First-principles data

1. CsLa(SO4)2 (space group P21/c): r2SCAN number of electrons in occupied 3p states per S atom 1.2, occupied S 3p band centre relative to the VBM -5.89 eV, number of electrons in occupied 2p states per O atom 4.8, occupied O 2p band centre relative to the VBM -2.59 eV